Q: What does HSE06 ΔSCF on r²SCAN+rVV10 geometries give for a C atom (in C5H13O2Si; bonded to 3 H and O; one of 2 alike) of the adsorbed product of the step O-H* + Si(nPr)(OMe)3 → O-Si(nPr)(OMe)2* + MeOH on α-cristobalite SiO2(101) with 4.9 single silanols per nm² (coverage 0.61 per nm²) (remark: not checked against measurements; the product may have lower forms)?
A: The core-level C 1s binding-energy shift (relative to C bonded to 3 H and O in gaseous Si(nPr)(OMe)3) is 0.00 eV.